Calculated properties

| Crystal | Space group | System | Method | Remark | Result |
|---|---|---|---|---|---|
| tetragonal SrRh2B2N | I4/mmm | - | DFT (PBEsol) | - | volume 12.3 Å³ per atom |
| L10 VIr | P4/mmm | - | HSEsol | - | density of states within about 0.2 eV of the Fermi level 0.754 states/eV per atom; mean Fermi velocity 5.923 10⁵ m/s |
| trigonal In2BSb3 | P3m1 | - | HSE06 hybrid DFT | - | volume 29.2 Å³ per atom |
| trigonal SrCa2F6 | P-31m | (0001) biaxial strain, ε = -0.8% | r2SCAN meta-GGA | - | energy relative to the unstrained cell 0.450 meV/atom; mean in-plane stress, positive in tension -0.531 GPa |
| Be4SO3 | Amm2 | -2% biaxial strain in the (001) plane | r2SCAN meta-GGA | - | longest distance from Be to its first shell of neighbours 1.771 Å; strain normal to the (001) plane 1.092 % |
| tetragonal Ta2Mn | I4/mcm | - | DFT (PBEsol) | - | bulk modulus 222 GPa |
| tetragonal ScInAl2N4 | P-4m2 | 5 GPa | DFT (PBEsol) | without LO-TO splitting | highest zone-center phonon 758 cm⁻¹ |
| Ti5Cu | Cmmm | on the lattice of V5Cu | PET-MAD-S 1.6 (machine-learned potential) | - | lowest optical phonon at the zone centre (negative if imaginary) 101.9 cm⁻¹ |
| orthorhombic Pb3ZnSSe3 | Amm2 | - | r2SCAN+rVV10+SOC | - | volume 27.2 Å³ per atom |
| monoclinic CdZn3W4O16 | P2 | - | PET-MAD-S 1.6 (machine-learned potential) | - | volume 11.3 Å³ per atom |
| monoclinic ZnGaAlS2O2 | C2 | (001) biaxial strain, ε = +2% | DFT-LDA | - | energy relative to the unstrained cell 7.109 meV/atom; mean in-plane stress, positive in tension 3.517 GPa |
| Ta2CrFe | Fm-3m | +1% biaxial strain in the (001) plane | DFT-LDA | - | density of states within about 0.2 eV of the Fermi level 0.556 states/eV per atom; mean Fermi velocity 2.962 10⁵ m/s; energy relative to the unstrained cell 4.534 meV/atom; mean in-plane stress, positive in tension 5.305 GPa |
| cubic BaSrY4O8 | F-43m | - | LAK | - | electron effective mass 0.47 electron masses |
| orthorhombic TaWNiCu | Pmmm | - | r2SCAN+rVV10 | - | formation energy 0.11 eV per atom |
| rhombohedral GeSi6C | R3m | uniaxial ε_[1-100] = +2.4%, ε⊥ = 0 | HSE06 hybrid DFT | - | energy relative to the unstrained cell 6.084 meV/atom; uniaxial stress, positive in tension 4.436 GPa |
| hexagonal HfTaAsP | P63mc | - | PET-OMat-S (machine-learned potential) | - | elastic constant C44 127.0 GPa; Poisson's ratio (Hill average) 0.288; longitudinal speed of sound in a polycrystal 4.851 km/s; transverse speed of sound in a polycrystal 2.648 km/s; elastic Debye temperature 335.5 K |
| tetragonal Rh2CoAl3 | P4/mmm | - | HSE06 hybrid DFT | - | magnetic moment 0.15 μB per atom |
| tetragonal Ta7Pt | I4/mmm | uniaxial [100] strain of -1.5% | DFT (PBEsol) | without LO-TO splitting | highest zone-center phonon 193 cm⁻¹ |
| tetragonal Ba2ScO3F | P4/nmm | uniaxial [001] strain of -2.4% | HSE06 hybrid DFT | - | lowest optical phonon at the zone centre (negative if imaginary) 46.01 cm⁻¹ |
| In2Ga2Sb3As | P3m1 | -1.5% biaxial strain in the (0001) plane | HSE06 hybrid DFT | - | volume 29.8 Å³ per atom |
| rhombohedral ordered AlP0.75As0.25 | R3m | 4 GPa | DFT (PBEsol) | without LO-TO splitting | highest zone-center phonon 476 cm⁻¹ |
| CaHfO3 | Cmcm | - | MACE-MPA-0 (machine-learned potential) | - | lowest optical phonon at the zone centre (negative if imaginary) 63.24 cm⁻¹ |
| orthorhombic MoRuCoSi3 | Pmm2 | - | PET-OMat-S (machine-learned potential) | - | volume 14.8 Å³ per atom |
| orthorhombic Ti3MoIr2 | Cmmm | - | DFT-LDA | - | density of states within about 0.2 eV of the Fermi level 0.440 states/eV per atom |